[RPBE//rev-vdW-DF2] HCOOH(ads) → CHOH(ads) + O(ads) on acetylacetonate-covered Ru(0001) (2.5 ligands/nm²), 1.59 nm² cell, acac: acetylacetonate (remark: not checked against measurements): ΔE_r (each adsorbed species calculated separately) = -0.77 eV
[r²SCAN] cubic In2O3, (Si(In)–N(O)) defect complex, charge +4, C1 symmetry, local vibrational mode: the 5th highest of 6 found about its light atoms (remark: its lab check passed, but had no case like this; the defect has a further local mode, which wasn't calculated): harmonic vibrational frequency shift on substituting ³⁰Si for the defect's ²⁸Si = -1.2 cm⁻¹, harmonic ¹⁴N → ¹⁵N isotope shift for the defect N atom = -11.9 cm⁻¹, ¹⁶O → ¹⁸O isotope shift of the harmonic frequency for an O atom 1.44 Å from the defect N atom = -14.3 cm⁻¹
[r²SCAN] RuO2 (P42/mnm, No. 136), C bound to the Ru vacancy, C coordinated by 3 O (remark: run without spin, though r2SCAN would give the crystal moments): C Bader charge = 2.31 e, Bader atomic volume of carbon = 2.9 Å^3
[r²SCAN] ZrSi2 (Cmcm, No. 63), gold diffusion by exchange with a vacancy, substitutional on the Si site, bound to V_Si, lattice parameters c < a < b (remark: this method missed its lab check): diffusion activation energy at constant vacancy concentration = 1.64 eV
[GGA-PBEsol] interfacial diffusion of H at the Mo(110)/TiN(111) coincidence interface with N-terminated TiN, domain-matched at 14:13 surface unit cells, 0.8° twist, TiN carrying strains of 0.2% and -2.7% (remark: the same calculation in r2SCAN missed its lab check; an idealized interface): activation energy for diffusion along [-111] (including any defect formation energy) = 0.76 eV, activation energy for diffusion along [1-12] (including any defect formation energy) = 0.76 eV, activation energy in the easiest direction minus the bulk value = 0.59 eV, segregation-corrected activation energy difference, Q_gb + E_seg − Q_bulk (easiest direction) = -0.19 eV
[r²SCAN] Hf (P63/mmc, No. 194), Mo replacing Hf at the I_2 fault, (0001) plane, (remark: not checked against measurements; a lower structure may be missing): E_seg at the site nearest the fault plane, negative for binding = -0.160 eV
[optB88-vdW//rev-vdW-DF2] the reaction CCHCHCHC* → CHCHCHC* + C* on Al/Cu-terminated θ-CuAl2(101) (remark: not checked against measurements; the surface itself rearranges): ΔE_r (each adsorbed species calculated separately) = 0.50 eV
[rev-vdW-DF2] bare molybdenum (110) substrate, band of the C-H stretch of CH3 bonded to two Mo and Pt (the highest in wavenumber of 3 such; one mode per cell) at the reacting site after the step Pt(MeCp)Me3 → Pt(MeCp)Me2* + Me*, 1.1 nm² surface cell (remark: not checked against measurements; other bonds also changed, which the equation doesn't show; the product may have lower forms): surface-normal component of the infrared intensity per cell = 1.3 km/mol
[HSE06-D3//r2SCAN+rVV10] GeH4 on clean GaN(10-10), coverage 1.01 per nm², reacted: split into GeH3 (on N) and H (on Ga), 1 Ge-H bond opened (remark: not checked against measurements; other products may be lower): reactive adsorption energy E_ads vs. gas-phase adsorbate (more negative = stronger binding) = -2.16 eV
[HSE] HfO2/SiO2 on s-Si0.75Ge0.25(001) (pseudomorphic to Si), O atom (bonded to 2 Si at 1.62 Å with an angle of 148°; 3.3 Å from the defect's centre; 2.5 Å into the amorphous SiO2 from the Si0.75Ge0.25/SiO2 interface at the channel's upper face) at a Si dangling bond (backed by one Ge, one O and one Si) with added NH2 (charge 0; 0.3 Å into the amorphous SiO2 from the Si0.75Ge0.25/SiO2 interface at the channel's upper face) in a stack (remark: one small model of the interface; the alloy is an ordered stand-in): ground-state O partial charge from intrinsic atomic orbitals = -0.93 e
[ωB97X-D3(BJ)] the reactant complex of the gas-phase ligand exchange MoO2F2 + Al(N(CH3)2)3 → MoO2(N(CH3)2)F + Al(N(CH3)2)2F, singlet: d(Mo–F) for the bond broken by the reaction = 1.88 Å, Mayer bond order for the molybdenum–fluorine bond that undergoes cleavage in the reaction = 0.83, d(Al–N) for the bond broken by the reaction = 1.97 Å, Mayer bond order for the aluminum–nitrogen bond that undergoes cleavage in the reaction = 0.54, Mo–N distance (bond formed in the reaction) = 2.14 Å, Mayer bond index of the Mo-N bond that the reaction creates = 0.68
[r2SCAN+rVV10] dimerized (100) surface of Si0.5Ge0.5 with (2×1) periodicity and one chlorine atom adsorbed on each dimer atom, surface Si atom (bonded to 2 Si and Ge, and to O of the adsorbate; 3.4 Å below the adsorbate-free surface's top heavy atom) beside reacted N2O (split into N2 (with no bond to the surface) and O (on Si)), adsorbed at an areal density of 0.82/nm² (remark: one random arrangement of the alloy; other products may be lower): smallest bonded Si–Si distance = 2.36 Å, longest Si–Si bond length = 2.37 Å, r(Si-Ge) = 2.38 Å, Si(surface)-O(adsorbate) bond distance = 1.65 Å
[DD-RSH-CAM] C-type La2O3, point defect Pt(i) (remark: this charge state isn't settled): distance between Pt and its nearest neighbor La in the -3 charge state = 2.69 Å, distance between Pt and its nearest neighbor La in the -4 charge state = 2.71 Å
[r2SCAN molecular dynamics] a-InGaZnO4, initially bare, after adding HF at 6.0 nm⁻², recoil ejection of F from the surface, outward normal kick of 6.129 eV, F site with 1 F-Zn and 1 F-In bonds to the surface, 0.38 Å down from the uppermost atom, 1.16 nm² surface cell at 0 K, one trajectory (remark: the fragment may still share charge with the slab where its flight was stopped; a learned potential made the glass): ΔE_pot(t = 65.42 fs) = 4.21 eV
[ωB97M-V/SMD//B3LYP-D4] first intermediate in the aqueous cleavage of the Si-C bond of Si(OH)3-CH3 (a cluster model of a low-k organosilicate) by acid hydrolysis with H3O⁺, 6 further explicit waters, etchant at 1 mol/L, dissociative path; at this point: with the bond broken and nothing in its place: Si-C WBO (bond to leaving group) = 0.04, IAO-derived charge of the silicon center = 1.98 e, IAO charge on the leaving C = -0.67 e
[HSE06 on r2SCAN geometries] amorphous Ga2O3, Ga atom (bonded to 5 O at 1.90 to 2.03 Å), pristine, quenched model 6 (remark: such values missed their lab check; a learned potential made the glass): quadrupole interaction constant C_Q of the ⁷¹Ga nucleus = 15.9 MHz
[HSE] N vacancy near the interface of SiO2 on Si3N4 (model 2), 4.9 Å inside amorphous Si3N4 from interface 2, site with 3 bonds to Si, E_F set at E_V of amorphous Si3N4, exchange with N2 molecules (remark: one site in one model; the carrier is trapped on other atoms nearby; its rebonding leaves an atom further out short of a bond; not checked against measurements): formation energy (q = +2) = 0.19 eV
[rev-vdW-DF2] AlH2(Me-amd) adsorbed on Al/Cu-terminated η2-CuAl(001) (axes b < c < a), Me-amd: N,N'-dimethylacetamidinate: adsorption-induced change in zero-point energy = 0.05 eV, Bader charge on the adsorbate (net) = -1.49 e, ΔΦ (after minus before adsorption) at one adsorbate per 1.23 nm² = -0.39 eV, ω_max of the adsorbate (harmonic) = 3009 cm⁻¹
[HSE06 ΔSCF on r2SCAN geometries] beta-Si3N4 (P63/m, No. 176), (Ti(Si)–Si(N)) defect complex, charge +1, on the N site with 3 Si at 1.73 Å, atom: Ti with 4 N at 1.86 to 2.50 Å and 1 Si at 2.43 Å, part of the defect (remark: such values missed their lab check, which had only other elements): Ti 2p core-level shift with respect to Ti_Si in the 0 charge state = -0.60 eV
[ωB97X-D3(BJ)] the gas-phase ligand exchange TiF4 + TiCl4 → TiClF3 + TiCl3F: interatomic distance R(Ti-Cl) of the newly created bond in the first product = 2.17 Å, Mayer bond index for the Ti-Cl bond formed in the first product = 1.12, first product's Hirshfeld charge on titanium = 0.74 e, length of the new titanium–fluorine bond in the second reaction product = 1.73 Å, second-product Mayer bond order for the newly created Ti–F bond = 1.03, Ti Hirshfeld charge (product 2) = 0.52 e
[r²SCAN] CoSi (P213, No. 198), B20 structure, relaxed shear on (001) along [110]: effective elastic constant of the slowest sound wave at shear strain γ = 21% = 48.5 GPa
[HISS] an O vacancy near the interface of amorphous La2O3 on amorphous SiO2, 3.3 Å into the amorphous SiO2 from interface 1, at a site bonded to 2 Si (remark: one site in one model; shallow levels aren't counted): equilibrium trap charge state with E_F at E_v of a-La2O3 = 2 e, stable charge state at the CBM of amorphous La2O3 = -2 e
[ωB97X-D3(BJ)] the gas-phase protolysis SiH2I2 + (CH3)2NNH2 → SiH2INHN(CH3)2 + HI: entropy change from separated reactants to the transition state on the singlet potential energy surface at 298 K and 1 bar = -172.8 J/(mol K), ZPE contribution to ΔH‡ relative to the separated reactants on the singlet surface = -10.8 kJ/mol
[HSE] luzonite-type Ga0.75Al0.25As, point defect Fe(i), alloy with ordered site occupancies (remark: a lower state may be missing; less sure for a partly filled d or f shell; this method missed its lab check): (0/+1) level relative to the valence band maximum = 1.59 eV, (0/+1) level's depth below the conduction band minimum = 0.08 eV
[LDA] wurtzite Al0.67Sc0.33N with Hf on 8.33% of the cation sites and C on 8.33% of the anion sites, stress-free, one quasi-random Al28Sc16Hf4C4N44 cell: c-axis longitudinal acoustic velocity with piezoelectric stiffening = 7.47 km/s
[r2SCAN+rVV10//rev-vdW-DF2] bromine transfer to the surface (MoBr4* → MoBr3* + Br*) on Si-terminated Mo3Si(110) with an initial Si adatom density of 8.9 nm⁻², supercell area of 1.35 nm² (remark: the same calculation in rev-vdW-DF2 missed its lab check on clean surfaces' barriers; the saddle has no imaginary mode on a rigid slab; the clean surface was searched harder than the layer): ΔE_a,app (covered − clean), with gas-phase reference states = 0.58 eV
[r2SCAN with HSE06 band edges] ordered AlSb0.125As0.875 (F-43m, No. 216), point defect Ir(Al), site 16e of an ordered alloy, neighbours 3×As and 1×Sb, ⟨d⟩ = 2.49 Å (remark: a charge may not be stable): maximum stable charge state = 2 e
[r2SCAN-D4//rev-vdW-DF2] solid Bi(C7H14NS2)3 (C7H14NS2 has SMILES CCCCN(CC)C(=S)[S-]), molecular crystal, SG P-1, 2 f.u./primitive cell (remark: the same calculation in rev-vdW-DF2 missed its lab check on differences between like compounds; melting and decomposition are ignored; this method overstates metal-organics' vapor pressures, on average over tenfold; a very soft mode may overstate the entropy and pressure): log₁₀(P_sat/Pa) at 25 °C = -17.6, log₁₀(P_sat/Pa) at 350 °C = 3.2, log₁₀(P_sat/Pa) at 400 °C = 4.6, log₁₀(P_sat/Pa) at 450 °C = 5.7, temperature at which the vapour pressure of the solid reaches 1 Torr = 591 K
[r²SCAN] a-GaZnO (Ga:Zn = 1:1), O atom (bonded to 2 Ga and 1 Zn; 3.78 Å from the defect) at interstitial H (charge -1; as a hydroxyl; nearest metals Zn at 2.4 Å, Zn at 2.4 Å, Zn at 2.6 Å, Zn at 2.7 Å and Zn at 3.2 Å) (remark: not checked against measurements; a learned potential made the glass; metals trap two of the electrons; includes a lasting rearrangement of the glass; without the cell's charged background, about 0.2 eV higher per unit of positive charge; with the core hole its sign may differ): O 1s XPS binding energy shift (initial-state approximation) referenced to the mean of all O sites in the defect-free film = 0.08 eV, initial-state chemical shift of the O 1s XPS binding energy from the same atom's defect-free value = 0.02 eV
[ωB97M-V/C-PCM//B3LYP-D4] attack of aqueous F⁻, accompanied by NH4⁺, that breaks the Si–Si bond of the Si cluster model Si(SiH3)2F-SiH3, explicit solvation by 3 extra waters, 1 molar etchant in preassociated form, associative channel (remark: this method missed its lab check; no saddle was found, so a constrained structure stands in for it): G_rel of the second TS (Si–Si bond rupture, 25 °C, zero at the isolated reactants) = 71.6 kJ/mol
[rev-vdW-DF2] cyclo[CCHCHCHCH] adsorbed on Si-terminated PtSi(011) (axes b < a < c) precovered with 15.8 Si per nm², supercell area of 1.58 nm² (remark: the surface itself rearranges; the search may have missed a lower arrangement of the layer): minimum bond length from adsorbed-species carbon to surface silicon = 1.85 Å, d_max(C-C) within the adsorbate = 1.50 Å, longest carbon-hydrogen bond length in the adsorbate = 1.10 Å
[r2SCAN+rVV10] otherwise adsorbate-free Ge(001)-(2×1), reaction CH2* → CH* + H* (decomposition of an adsorbed fragment; the group's H moves to a surface Ge atom that is bonded to its site) bridging neighbouring atoms of two dimers in one row (Ge and Ge), 2.56 nm² supercell (remark: this method missed its lab check on barriers; other bonds change too; the surface rearranged as it relaxed): backward reaction barrier = 2.09 eV